At the HSE06 level, Al$_2$SSe$_2$ in I4$_1$md, tetragonal (at 1 GPa) shows a relative change in volume ΔV/V$_0$ of -3.231 %.

At the HSE06 level, W2CoPtNi2 in P4mm shows a net magnetization of 0.47 Bohr magnetons per atom.

At the PBEsol level, Hf$_5$Bi$_4$ in I4/m, tetragonal shows an average DOS within approximately ±0.2 eV of the Fermi level of 0.997 states/eV per atom.

At the N12 level, Ge5S3Se6Te in P3m1 (remark: doubtful: it includes the strain energy of another functional's geometry) shows a formation energy per atom of -0.10 eV atom⁻¹.

At the HSE06+D3(BJ) level, ZrNbS$_4$ in P2/m, monoclinic shows a mean atomic volume of 19.3 A^3/atom.

According to PBEsol, In4CO4 in Cmc21 has a mean atomic volume of 18.5 A^3/atom.

According to PBEsol, PtPd$_2$NiGe$_4$ in Pm, monoclinic has a mean atomic volume of 15.3 A^3/atom.

According to optPBE-vdW, Ta$_5$Rh in C2/m, monoclinic (remark: doubtful: it includes the strain energy of another functional's geometry) has a formation energy per atom of -0.22 eV atom⁻¹.